Simulation summary

RhAl growth by thermal ALD from rhodium acetylacetonate, Rh(acac)3, and then Al(C2H5)3 on RhAl(110) with Al/Rh termination, doses: 10 Pa for 2 s then 100 Pa for 10 s, with 5 s purges, acac: acetylacetonate by a mean-field microkinetic model on RPBE//rev-vdW-DF2 (worse than guessing on published processes) (remark: this model missed its lab check; the model has no sink for the precursor's carbon, so any that stays limits growth; no growth of RhAl; that may be false, as this functional puts deposition too far uphill) -> net growth per cycle (GPC) of Al at 100 °C 0.00 atoms/nm², net growth per cycle (GPC) of Rh at 100 °C 0.00 atoms/nm², net growth per cycle (GPC) of Al at 200 °C 0.00 atoms/nm², net growth per cycle (GPC) of Rh at 200 °C 0.00 atoms/nm²
thermal ALD of RuAl on Al-terminated RuAl(100) from Ru(C6H6)(chd), then AlH3(N(CH3)3), doses: 10 Pa for 2 s then 100 Pa for 10 s, with 5 s purges, chd: 1,3-cyclohexadiene by a mean-field microkinetic model on r2SCAN+rVV10//rev-vdW-DF2 (worse than guessing on published processes) (remark: this model missed its lab check; growth from the precursor alone may be false; the model has no sink for the precursor's carbon, so any that stays limits growth; some by-products' volatility is assumed; no growth of RuAl, with solid C favoured; that may be false, as this functional puts deposition too far uphill) -> net growth per cycle (GPC) of Al at 100 °C 0.00 atoms/nm², net growth per cycle (GPC) of Ru at 100 °C 0.00 atoms/nm²
TiAl thermal ALD (TiF4 → Al(C2H5)3) on Al-terminated gamma-TiAl(110), doses: 10 Pa for 2 s then 100 Pa for 10 s, with 5 s purges by a mean-field microkinetic model on RPBE//rev-vdW-DF2 (worse than guessing on published processes) (remark: this model missed its lab check; saturation is unsure, as dense layers rebuild the surface; no growth of TiAl; that may be false, as this functional puts deposition too far uphill) -> net growth per cycle (GPC) of Al at 100 °C 0.00 atoms/nm², net growth per cycle (GPC) of Ti at 100 °C 0.00 atoms/nm²
thermal ALD of Al3Ti on Al-terminated Al3Ti(110) from Ti(CH3)Cl3, then Al(CH3)2Cl, then H2, doses: 10 Pa for 2 s then 100 Pa for 10 s then 100 Pa for 10 s, with 5 s purges by a mean-field microkinetic model on optB88-vdW//rev-vdW-DF2 (worse than guessing on published processes) (remark: this model missed its lab check; the model has no sink for the precursor's carbon, so any that stays limits growth; saturation is unsure, as dense layers rebuild the surface; no growth of Al3Ti, with solid C favoured; that may be false, as this functional puts deposition too far uphill) -> net growth per cycle (GPC) of Al at 400 °C 0.018 atoms/nm², net growth per cycle (GPC) of Ti at 400 °C 0.0060 atoms/nm²
IrAl atomic layer deposition (thermal, dose order Ir(acac)(CO)2, Al(CH3)3, H2, starting surface Al/Ir-terminated IrAl(110)), doses: 10 Pa for 2 s then 100 Pa for 10 s then 100 Pa for 10 s, with 5 s purges, acac: acetylacetonate by a mean-field microkinetic model on rev-vdW-DF2 (worse than guessing on published processes) (remark: this model missed its lab check; growth from the precursor alone may be false; the model has no sink for the precursor's carbon, so any that stays limits growth; by-products leave only because the model's crowding weakens their binding; the cycles deposit an excess of the co-reactant's metal, off the film's composition, with solid Al4C3 favoured; the co-reactant alone keeps depositing its own metal) -> net growth per cycle (GPC) of Al at 400 °C 78 atoms/nm², net growth per cycle (GPC) of Ir at 400 °C 0.27 atoms/nm²
thermal ALD of Al3Ta on Al-terminated Al3Ta(110) from TaCp(CO)4, then Al(CH3)3, doses: 10 Pa for 2 s then 100 Pa for 10 s, with 5 s purges by a mean-field microkinetic model on r2SCAN+rVV10//rev-vdW-DF2 (worse than guessing on published processes) (remark: this model missed its lab check; the model has no sink for the precursor's carbon, so any that stays limits growth; no growth of Al3Ta, with solid TaC favoured; that may be false, as this functional puts deposition too far uphill) -> net growth per cycle (GPC) of Al at 100 °C 0.00 atoms/nm², net growth per cycle (GPC) of Ta at 100 °C 0.00 atoms/nm²
thermal ALD of CuAl2 on Al-terminated θ-CuAl2(001) from Cu(P(CH3)3)Cp, then AlH(CH3)2, doses: 10 Pa for 2 s then 100 Pa for 10 s, with 5 s purges by a mean-field microkinetic model on rev-vdW-DF2 (worse than guessing on published processes) (remark: this model missed its lab check; the precursor already loosens a ligand as it lands; the model has no sink for the precursor's carbon, so any that stays limits growth; saturation is unsure, as dense layers rebuild the surface; the cycles deposit an excess of the co-reactant's metal, off the film's composition; the amount may depend on the film's assumed reach; the co-reactant alone keeps depositing its own metal) -> net growth per cycle (GPC) of Al at 100 °C 890 atoms/nm², net growth per cycle (GPC) of Cu at 100 °C 21 atoms/nm²
thermal ALD of NiAl on Al/Ni-terminated NiAl(110) from Ni(EtCp)2, then Al(CH3)2Cl, then H2, doses: 10 Pa for 2 s then 100 Pa for 10 s then 100 Pa for 10 s, with 5 s purges by a mean-field microkinetic model on optB88-vdW//rev-vdW-DF2 (worse than guessing on published processes) (remark: this model missed its lab check; growth from the precursor alone may be false; the model has no sink for the precursor's carbon, so any that stays limits growth; no growth of NiAl, with solid C favoured; that may be false, as this functional puts deposition too far uphill; not yet steady) -> net growth per cycle (GPC) of Al at 200 °C 0.030 atoms/nm², net growth per cycle (GPC) of Ni at 200 °C 0.019 atoms/nm²
CoAl growth by thermal ALD from cobalt acetylacetonate, Co(acac)3, and then AlH(CH3)2 on CoAl(110) with Al/Co termination, doses: 10 Pa for 2 s then 100 Pa for 10 s, with 5 s purges, acac: acetylacetonate by a mean-field microkinetic model on optB88-vdW//rev-vdW-DF2 (worse than guessing on published processes) (remark: this model missed its lab check; the model has no sink for the precursor's carbon, so any that stays limits growth; no growth of CoAl, with solid C favoured; that may be false, as this functional puts deposition too far uphill; the co-reactant alone keeps depositing its own metal; not yet steady) -> net growth per cycle (GPC) of Al at 200 °C 0.40 atoms/nm², net growth per cycle (GPC) of Co at 200 °C 0.00 atoms/nm²
thermal ALD of Al3Sc on Al/Sc-terminated Al3Sc(111) from Sc(MeCp)3, then AlCl3, then H2, doses: 10 Pa for 2 s then 100 Pa for 10 s then 100 Pa for 10 s, with 5 s purges by a mean-field microkinetic model on rev-vdW-DF2 (worse than guessing on published processes) (remark: this model missed its lab check; growth from the precursor alone may be false; the precursor already loosens a ligand as it lands; the model has no sink for the precursor's carbon, so any that stays limits growth; saturation is unsure, as dense layers rebuild the surface; no growth of Al3Sc, with solid ScCl3 favoured; that may be false, as this functional puts deposition too far uphill) -> net growth per cycle (GPC) of Al at 100 °C 0.00 atoms/nm², net growth per cycle (GPC) of Sc at 100 °C 0.00 atoms/nm²